[CHGNet 0.3.0 (machine-learned potential)] Li2V2SeTe3 (P3m1), at 4 GPa: arithmetic mean of the Voigt and Reuss shear moduli = 16.75 GPa, Young's modulus E in the Hill approximation = 43.71 GPa, elastic constant C11 = 52.18 GPa, elastic constant C12 = 29.30 GPa, elastic constant C13 = 28.44 GPa, elastic constant C33 = 59.71 GPa
[PET-OMat-S (machine-learned potential)] tetragonal ordered Cr2In0.5Ga0.5 (P4/nmm): arithmetic mean of the Voigt and Reuss shear moduli = 77.34 GPa, Young's modulus E in the Hill approximation = 190.1 GPa, elastic constant C11 = 221.7 GPa, elastic constant C12 = 74.78 GPa, elastic constant C13 = 79.32 GPa, elastic constant C33 = 154.8 GPa